{"formula": "La2Mg4NiPd", "sg": "Amm2, #38", "xc": "r²SCAN", "interband ε2 (3 eV)": 9.5, "interband ε2 (5 eV)": 4.8}
{"formula": "ScPd14Ga", "sg": "P4/mmm, #123", "xc": "r²SCAN", "interband ε2 (3 eV)": 12, "interband ε2 (5 eV)": 6.0}
{"formula": "Ba3Ag4Au2", "sg": "C2/m, #12", "xc": "r²SCAN", "interband ε2 (3 eV)": 4.7, "interband ε2 (5 eV)": 4.2}
{"formula": "Hf3Rh2Ir", "sg": "P-3m1, #164", "xc": "r²SCAN", "interband ε2 (3 eV)": 9.0, "interband ε2 (5 eV)": 14}
{"formula": "Zr2MoGa", "sg": "P4/mmm", "xc": "r²SCAN", "interband ε2 (0.5 eV)": 57, "interband ε2 (0.75 eV)": 38, "interband ε2 (1 eV)": 24, "interband ε2 (1.25 eV)": 21, "interband ε2 (1.5 eV)": 22, "interband ε2 (2 eV)": 27}
{"formula": "Sc2Hf2BiSb", "sg": "I4mm, #107", "xc": "r²SCAN", "interband ε2 (3 eV)": 15, "interband ε2 (5 eV)": 12}
{"formula": "CuPtCl5", "sg": "C2/c", "xc": "r2SCAN+U+rVV10", "interband ε2 (0.5 eV)": 6.2, "interband ε2 (0.75 eV)": 5.7, "interband ε2 (1 eV)": 3.9, "interband ε2 (1.25 eV)": 3.3, "interband ε2 (1.5 eV)": 4.4, "interband ε2 (2 eV)": 5.3}
{"formula": "MgZr5Zn6", "sg": "Immm", "xc": "r²SCAN", "interband ε2 (0.5 eV)": 43, "interband ε2 (0.75 eV)": 40, "interband ε2 (1 eV)": 29, "interband ε2 (1.25 eV)": 26, "interband ε2 (1.5 eV)": 29, "interband ε2 (2 eV)": 23}